Simulation summary

BaUO4 (P-1) by r2SCAN+rVV10 -> density 6.55 g/cm³, cohesive energy 6.60 eV/atom; vs measured: BaUO4 (orthorhombic, Pbcm): density 7.56 g/cm³ (298 K)
orthorhombic PrPt (Cmcm, #63) by DFT-PBEsol -> volume 23.9 Å³/atom
cubic LaNi4Pb (F-43m, #216) by r2SCAN+rVV10 -> formation energy -0.14 eV/atom
Al2O3: the α-Al2O3(0001) surface with 2 Cl and 2 H added, and 1 O removed, structure ad2fba by our DFT code (PBEsol) -> energy from the start -0.44 eV
SiO2: α-quartz with 2 N and 1 O added, structure 508d4a by our DFT code (PBEsol) -> energy from the start -9.54 eV
rhombohedral AlH6La (R-3m, #166) by DFT-r2SCAN -> density 3.69 g/cm³, energy above competing phases -52 meV/atom, cohesive energy 3.12 eV/atom
WSe2 with 30% WS2, doped with 10^20.62 cm⁻³ Nb, grown at 820 °C with anion share 0.7 by HSE06 with charged-cell correction -> acceptor level 0.151 eV
orthorhombic Bi3Ni (Pnma, #62) by r2SCAN+rVV10 -> net magnetic moment 0.00 μB/atom
ZnTe containing 10^17 P atoms/cm³, grown at 700 °C and anion richness 0.3 (0 = anion-poor, 1 = anion-rich) by VASP (PBEsol) -> log10 of the holes per cm³ 17.69, supersaturation -0.944 eV
monoclinic GePRh(100) surface (P21/c, #14) by PET-MAD -> adsorption energy of whole CH4 by a learned potential, which relaxed the structures -0.18 eV, energy of CH4's fragments side by side by a learned potential, which relaxed the structures 0.94 eV
Si: silicon with 1 As and 2 Ga added, and 1 Si removed, structure dbc25b by our DFT code (PBEsol) -> energy from the start -0.45 eV
CrB-type SiYb by r2SCAN+rVV10 -> net magnetic moment 0.00 μB/atom